DFT results

## w-boron nitride
DFT (r2SCAN) results
average volume of boron atoms by Bader partitioning: 1.5 Å³
average volume of nitrogen atoms by Bader partitioning: 10.3 Å³

## tetragonal Ba2Pd4AgBi3 (P-4m2)
r2SCAN+rVV10 results
shortest Pd–Bi distance: 2.73 Å
shortest Pd–Ag distance: 2.74 Å
shortest Ba–Ag distance: 3.61 Å

## triclinic Na2FeGeCl6 (P1)
hybrid DFT (HSE06) results
calculated E_g: 3.7 eV

## tetragonal hafnium silicon selenide (P4/nmm)
DFT (r2SCAN) results
average volume of hafnium atoms by Bader partitioning: 13.6 Å³
average volume of silicon atoms by Bader partitioning: 17.3 Å³
average volume of selenium atoms by Bader partitioning: 27.0 Å³

## tetragonal Nd2Rh2In (P4/mbm)
DFT (r2SCAN) results
unscreened free-carrier plasma energy ħω_p: 3.18 eV
minimum unscreened ħω_p over polarizations: 2.63 eV
lowest plasmon frequency: 12.64 eV
negative of the ratio of the real to the imaginary part of the permittivity at 633 nm: 0.24
solar absorptance α_s (opaque): 38 %
luminous transmittance T_lum for a 10 nm thin film: 22 %

## orthorhombic Ti2NbSi6 (C222)
DFT (r2SCAN) results
average volume per atom: 14 Å^3/atom

## triclinic NaMg2V3O10 (P-1)
DFT (r2SCAN) results
electron DOS mass m_de: 19 mₑ
effective density of states at the conduction band edge at 300 K: 2.1e+21 cm^-3
CB1–CB2 separation: 0.00 eV
hole effective mass: 9.4 mₑ
DOS effective mass m*_DOS (holes): 9.1 mₑ
VB effective density of states at 300 K: 6.9e+20 cm^-3

## tetragonal BaLa2MgRu (P4/mmm), 99Ru Mössbauer effect
DFT (r2SCAN) results
Ru isomer shift relative to Ru metal: -0.10 mm/s
electric quadrupole interaction parameter eQV_zz for ruthenium: -1.29 mm/s
EFG V_zz (Ru): -16.7 ×10²¹ V/m²
quadrupole asymmetry parameter for ruthenium: 0.00

## monoclinic Mn2Pd8Zn (C2/m)
DFT (r2SCAN) results
product of resistivity and electron mean free path along the least favourable axis: 23.6 ×10⁻¹⁶ Ω m²

## FePd6Pt2 (P42/mnm)
DFT (r2SCAN) results
Fe local moment: 3.57 μB
Pt local moment: 0.45 μB

## Sr2Ag3AuIn4 (P-4m2)
DFT (r2SCAN) results
⟨q_Bader⟩(Sr): 1.43 e
⟨q_Bader⟩(Ag): -0.68 e
⟨q_Bader⟩(Au): -1.02 e
⟨q_Bader⟩(In): 0.05 e

## rhombohedral ThCdAsN (R-3m)
DFT (r2SCAN) results
EFG V_zz (As): 6.92 ×10²¹ V/m²
quadrupole asymmetry parameter for arsenic: 0.00
magnitude of the As quadrupole coupling constant: 52.0 MHz
highest-frequency As NQR line: 26.0 MHz
EFG V_zz (N): -1.58 ×10²¹ V/m²
quadrupole asymmetry parameter for nitrogen: 0.00

## tetragonal TiV3Mo4 (P4/mmm)
DFT (r2SCAN) results
remark: metallic, and in good metals electrons carry most of the heat
Pugh's ductility index (B/G): 5.86
P-wave velocity V_P: 5.69 km/s
shear sound velocity: 2.12 km/s
average acoustic velocity: 2.41 km/s
Debye temperature θ_D: 293 K
minimal lattice thermal conductivity (k_min): 0.93 W/m-K

## tetragonal Hf2FePd (P4/mmm)
DFT (r2SCAN) results
EFG V_zz (Pd): -6.23 ×10²¹ V/m²
quadrupole asymmetry parameter for palladium: 0.00
magnitude of the Pd quadrupole coupling constant: 99.4 MHz
highest-frequency Pd NQR line: 29.8 MHz

## tetragonal La2Ir4Sn3Sb (P-4m2)
DFT (r2SCAN) results
bulk modulus B: 138 GPa

## hexagonal Nb3C2As (P6_3/mmc)
DFT (r2SCAN) results
interband ε_2 at 0.5 eV: 115
interband ε_2 at 0.75 eV: 72
interband ε_2 at 1 eV: 40
interband ε_2 at 1.25 eV: 28
interband ε_2 at 1.5 eV: 33
interband ε_2 at 2 eV: 28

## rhombohedral Pb4MgSe5 (R-3m)
r2SCAN+rVV10 results
calculated minimum direct energy gap: 0.69 eV
calculated band gap in the presence of spin-orbit coupling: 0.10 eV

## tetragonal CaCo2Si2N (I4/mmm)
DFT (r2SCAN) results
interband ε_2 at 3 eV: 10
interband ε_2 at 5 eV: 4.4

## tetragonal Li8N2Se (I4_1md)
DFT (r2SCAN) results
slope of E_g versus pressure: 69.4 meV/GPa
calculated band gap volume deformation potential: -3.66 eV
calculated slope of the minimum direct gap vs. ln(V/V_0): -3.66 eV
bulk modulus (K): 52.8 GPa

## LaIr2B2N (I4/mmm)
DFT (r2SCAN) results
calculated E_g: 0.0 eV

## monoclinic C8H8CoN4O2S2 (P2_1/c)
r2SCAN+rVV10 results
G-modulus: 6.1 GPa
elastic modulus (E): 16.6 GPa
Poisson's ratio ν: 0.37
crystal density: 1.92 g/cm³
bulk modulus (K): 17.2 GPa
universal elastic anisotropy (A_U): 18

## LiReO3 (R3c)
DFT (r2SCAN) results
number of electrons in occupied 5d states per Re atom: 4.4
barycentre of the filled part of the Re 5d band referenced to the Fermi energy: -5.09 eV
number of electrons in occupied 2p states per O atom: 4.9
barycentre of the filled part of the O 2p band referenced to the Fermi energy: -5.40 eV

## YRhPd4 (Cmmm)
DFT (r2SCAN) results
plasma energy: 4.95 eV
root-mean-square Fermi velocity: 4.57 ×10⁵ m/s
ρ_0λ product: 10.1 ×10⁻¹⁶ Ω m²
ħω_p,min: 3.96 eV
max. plasma freq.: 5.64 eV
best-axis ρλ: 7.45 ×10⁻¹⁶ Ω m²

## hexagonal Nb4SnC2S (P-6m2)
DFT (r2SCAN) results
magnitude of the S quadrupole coupling constant: 5.12 MHz
highest-frequency S NQR line: 2.56 MHz